DFT results

An As_Hf center in m-hafnium oxide (net spin 1 μB at charge -4 and 0 μB at charge -5) was studied in DFT-r2SCAN (remark: it has rearranged away from the named sites; one charge is never the lowest (negative U)), where its configuration-coordinate difference ΔQ between the q = -4 and q = -5 equilibrium geometries equals 3.21 amu^½ Å and its largest atom displacement on changing charge state, -4/-5 equals 0.18 Å. Within DFT-r2SCAN, V_O-S_O in α-quartz silica (net spin 1 μB at charge +1 and 0 μB at charge 0, in a metastable form at charge 0) (remark: one charge is never the lowest (negative U)) is found to have a configuration-coordinate difference ΔQ between the q = +1 and q = 0 equilibrium geometries of 2.68 amu^½ Å and a largest atom displacement on changing charge state, +1/0 of 0.38 Å. A Re_Si center in beta-silicon nitride (P6₃/m) (net spin 1 μB at charge -4 and 2 μB at charge -5, in a metastable form at charge -4) was studied in DD-r²SCAN (remark: one charge is never the lowest (negative U); a lower electronic state was found; an unsure charge correction), where its configuration-coordinate difference ΔQ between the q = -4 and q = -5 equilibrium geometries equals 1.29 amu^½ Å and its largest atom displacement on changing charge state, -4/-5 equals 0.08 Å. Within DFT-HSE06, a Co_Si center in silicon (Si) (net spin 2 μB at charge -1 and 3 μB at charge -2) is found to have a configuration-coordinate difference ΔQ between the q = -1 and q = -2 equilibrium geometries of 1.64 amu^½ Å and a largest atom displacement on changing charge state, -1/-2 of 0.10 Å.